Calculated properties

Crystal; Symmetry; System; experiment; Functional; Remark; Result
LiMnPO5; P-1; -; -; MS2; -; maximum atom-resolved spin moment 2.516 Bohr magnetons
monoclinic Na2UO3; C2/m; -; -; optB86b-vdW+U+SOC; -; "maximum atom-resolved spin moment 1.805 Bohr magnetons; maximum magnitude of the site-projected orbital moment 2.081 Bohr magnetons"
alpha-BeO; -; germanium on the oxygen site (GeO), substitution level 1/24; -; HSE; doubtful: two programs disagree under PBEsol; maximum atom-resolved spin moment 0.775 Bohr magnetons
rhombohedral GdTlSe2; R-3m; (11-20) slab, 8.3 Å thick layer; -; r²SCAN; -; maximum atom-resolved spin moment 6.796 Bohr magnetons
zircon-type DyVO4; -; -; ordered moment = 9 μB (for Dy, 1.85 K); v2-sregTM; -; maximum atom-resolved spin moment 4.887 Bohr magnetons
LiErNiSn; F-43m; -; -; MS0; -; maximum atom-resolved spin moment 2.867 Bohr magnetons
K6Na6Pt6SbTe11; Cm; -; -; TM; -; maximum atom-resolved spin moment 0.205 Bohr magnetons
rhombohedral RbZn2BO3Br2; R32; gallium on the zinc site (GaZn), substitution level 1/8; -; GGA-PBEsol; doubtful: the result may have an error that comes from the set-up or the analysis; maximum atom-resolved spin moment 0.187 Bohr magnetons
rhombohedral MnCo3; R-3m; (0001) slab, 9.9 Å thick layer; -; HSE; doubtful: the result may owe much to the strain of another method's geometry; maximum atom-resolved spin moment 3.866 Bohr magnetons
monoclinic Mg15ReC24; Cm; -; -; GGA-PBEsol; doubtful; maximum atom-resolved spin moment 0.029 Bohr magnetons
monoclinic LiFeAl2O6; C2/m; -; -; PBEsol+SOC; not the ground state; "maximum atom-resolved spin moment 2.365 Bohr magnetons; maximum magnitude of the site-projected orbital moment 0.007 Bohr magnetons"
monoclinic Cs2Fe2I5Br; Cm; -; -; HSE; -; maximum atom-resolved spin moment 3.518 Bohr magnetons
monoclinic GaAl4N5; Cm; neutral interstitial fluorine (F_i), 50-atom host supercell; -; MS0; -; maximum atom-resolved spin moment 0.133 Bohr magnetons
monoclinic SrCrF5; C2/c; -; -; r²SCAN-L; -; maximum atom-resolved spin moment 2.762 Bohr magnetons
AgCN4H4; P-1; neutral H vacancy (site 4 of 4), 40-atom cell; -; DD-RSH-CAM; doubtful: differences from other cells or methods may come from unequal k-meshes, smearings or other settings; maximum atom-resolved spin moment 0.206 Bohr magnetons
triclinic Sc2In10CN11; P1; -; -; r²SCAN+rVV10; -; maximum atom-resolved spin moment 0.590 Bohr magnetons
In2MnTeO8; Cmmm; -; -; GGA-PBEsol; -; maximum atom-resolved spin moment 2.494 Bohr magnetons
monoclinic ZnCoTe2O6; P21/c; -; -; N12; -; "maximum atom-resolved spin moment 2.479 Bohr magnetons; E_mix (ref. CoTeO3 and ZnTeO3, both Pnma) 2.323 meV atom⁻¹"
monoclinic SrCoGe2O6; C2/c; (001) slab, 7.9 Å thick layer; -; HSE12; doubtful: the result may have an error that comes from the set-up or the analysis; maximum atom-resolved spin moment 2.714 Bohr magnetons
monoclinic Ti2IrO5; C2/m; (001) slab, 9.7 Å thick layer; -; HSE; -; maximum atom-resolved spin moment 0.627 Bohr magnetons
rhombohedral Li2OsCl6; R-3; -; -; HSE; -; maximum atom-resolved spin moment 1.623 Bohr magnetons
trigonal BaMnPtO6; P312; (11-20) slab, 10.2 Å thick layer; -; HISS; -; maximum atom-resolved spin moment 2.730 Bohr magnetons
orthorhombic LaMn2SiN; Cmcm; -; -; HSE03; not the ground state; maximum atom-resolved spin moment 3.014 Bohr magnetons
beta-BiTaO4; -; niobium on the bismuth site (NbBi) (site 1 of 2), substitution level 1/4; -; PBE0; doubtful: differences from other cells or methods may come from unequal k-meshes, smearings or other settings; maximum atom-resolved spin moment 1.177 Bohr magnetons